First-principles data

We ran HSE06 hybrid DFT on Tl₅Se₂Cl (space group I4/mcm, #140) and found that its theoretical smallest valence-to-conduction band separation at the same k-point is 0.35 eV.
Experimentally, AlAsO4 (trigonal, P3121) has a density of 3.25 g/cm³ (298 K). We ran HSE06 hybrid DFT on aluminium arsenate (AlAsO₄) (space group I4₁md, #109) and found that its theoretical smallest valence-to-conduction band separation at the same k-point is 3.04 eV, its ρ_calc is 5.16 g/cm³ and its energy relative to the most stable decomposition products is 71 meV/atom.
We ran HSE06 hybrid DFT on Ga4SiS4 (space group I-4) and found that its theoretical smallest valence-to-conduction band separation at the same k-point is 3.14 eV.
We ran HSE06 hybrid DFT on VNCl₄ (space group P-1, #2) and found that its theoretical smallest valence-to-conduction band separation at the same k-point is 2.75 eV.
We ran HSE06 hybrid DFT on KAcS2 (space group P63/mmc) and found that its theoretical smallest valence-to-conduction band separation at the same k-point is 3.83 eV.
When Li11Si6As5Te22 (space group P1) is calculated with HSE06 hybrid DFT, the theoretical smallest valence-to-conduction band separation at the same k-point is 1.73 eV.
We ran HSE06 hybrid DFT on Ga₄SnS₄ (space group I-4, #82) and found that its theoretical smallest valence-to-conduction band separation at the same k-point is 2.46 eV.
We ran r²SCAN+rVV10 on Li₂AuAlP₂ (space group Ibam, #72) and found that its theoretical smallest valence-to-conduction band separation at the same k-point is 1.07 eV.
When TlLu2GaS4 (space group R-3m) is calculated with HSE06 hybrid DFT, the theoretical smallest valence-to-conduction band separation at the same k-point is 2.64 eV, the ρ_calc is 6.43 g/cm³ and the energy relative to the most stable decomposition products is 71 meV/atom.
When Li₂CaO₂ (space group P-3m1, #164) is calculated with HSE06 hybrid DFT, the theoretical smallest valence-to-conduction band separation at the same k-point is 6.66 eV, the ρ_calc is 2.74 g/cm³ and the energy relative to the most stable decomposition products is 27 meV/atom.
We ran HSE06 hybrid DFT on Mg₂GeAs₂ (space group Cm, #8) and found that its theoretical smallest valence-to-conduction band separation at the same k-point is 0.87 eV, its ρ_calc is 4.03 g/cm³ and its energy relative to the most stable decomposition products is 186 meV/atom.
We ran HSE06 hybrid DFT on KMgSb (space group F-43m, #216) and found that its theoretical smallest valence-to-conduction band separation at the same k-point is 1.25 eV.